Simulation summary

ThFeCH (space group #47) was studied in r2SCAN, where its magnetization M equals 0.00 μB/atom.

Within r²SCAN+U, Li3FeO4 (space group Pmn21) is found to have a magnetization M of 0.00 μB/atom.

Zn₂MoSiN₄ (space group #1) was studied in r2SCAN, where its magnetization M equals 0.00 μB/atom.

Bi₂PoTeS (space group #11) was studied in r²SCAN+D4, where its magnetization M equals 0.00 μB/atom.

ZnPdScF₇ (space group #18) was studied in r2SCAN, where its magnetization M equals 0.00 μB/atom.

Within HSE06+D3, Ag₂TaXeF₁₁ (space group #15) is found to have a magnetization M of 0.00 μB/atom.

TiW₃Mn₄ (space group #115) was studied in r2SCAN, where its magnetization M equals 0.00 μB/atom.

TiNb₂Mn₄Al (space group #123) was studied in r2SCAN, where its magnetization M equals 0.96 μB/atom.

HgAlSiSb₃ (space group #156) was studied in r²SCAN+rVV10, where its magnetization M equals 0.00 μB/atom.

magnesium tetraborate (space group #178) was studied in r²SCAN+rVV10, where its magnetization M equals 0.00 μB/atom.

ScTiSbO₆ (space group #33) was studied in r²SCAN+rVV10, where its magnetization M equals 0.00 μB/atom.

Ti₄RuGe (space group #164) was studied in r2SCAN (remark: the magnetic order is undecided), where its magnetization M equals 0.00 μB/atom.

Within r2SCAN, YGaO₂ (space group #59) is found to have a magnetization M of 0.00 μB/atom.

Within r²SCAN+U, Cu2ZnNiO5 (space group P1) is found to have a magnetization M of 0.00 μB/atom.

Mg₆Ni₃Fe₂O₁₂ (space group #5) was studied in r²SCAN+U, where its magnetization M equals 0.35 μB/atom.

Within r²SCAN+rVV10, Ag₂Ta₂Se₅ (space group #14) (remark: the magnetic order is undecided) is found to have a magnetization M of 0.17 μB/atom.

Within r2SCAN, Sc2InN3 (space group P63/mcm) is found to have a magnetization M of 0.00 μB/atom.

CuZn₉O₁₀ (space group #1) was studied in r²SCAN+U+rVV10 (remark: the magnetic order is undecided), where its magnetization M equals 0.05 μB/atom.

zinc hydride (space group #122) was studied in r2SCAN, where its magnetization M equals 0.00 μB/atom.

Within r2SCAN, BaMoO₃ (space group #166) is found to have a magnetization M of 0.00 μB/atom.

Within r2SCAN, Cu₂Ga₂O₅ (space group #123) is found to have a magnetization M of 0.00 μB/atom.

Within r2SCAN, Fe₁₃Zr₂O₂₀ (space group #82) is found to have a magnetization M of 0.80 μB/atom.

Fe₃Pd₅ (space group #65) was studied in r2SCAN, where its magnetization M equals 1.45 μB/atom.

Within r²SCAN+rVV10, VPt₂Sb₃ (space group #167) is found to have a magnetization M of 0.00 μB/atom.